Simulation summary

rhombohedral Br1 O3 Tl1 (R3m) by rev-vdW-DF2 -> mean atomic volume 17.7 A^3/atom
hexagonal I4 Pt1 Sr3 (P63/m) by r2SCAN+rVV10 -> mean atomic volume 35.2 A^3/atom
orthorhombic La2 O5 Sr2 (Cmcm) by r²SCAN -> mean atomic volume 17.2 A^3/atom
tetragonal Be2 Li1 S4 Tl1 (I-4) by r2SCAN+rVV10 -> mean atomic volume 18.1 A^3/atom
rhombohedral Be3 F1 Li1 O3 (R-3m) by r²SCAN -> mean atomic volume 7.1 A^3/atom
monoclinic C1 Ca1 N2 Si2 (Cm) by r²SCAN -> mean atomic volume 11.5 A^3/atom
monoclinic Co3 P2 Tc1 (P21/m) by r2SCAN+rVV10 -> mean atomic volume 11.1 A^3/atom
NeSi3O6 (R-3m) by r²SCAN -> mean atomic volume 15.2 A^3/atom